Calculated properties

ordered Mg$_{0.75}$Zn$_{0.25}$O [R$\bar{3}$m] by GGA-PBE => E$_{form}$ -2.37 eV atom⁻¹
PbTlBr$_{3}$ [Pm$\bar{3}$m] by r²SCAN => bulk modulus B$_{0}$ 23 GPa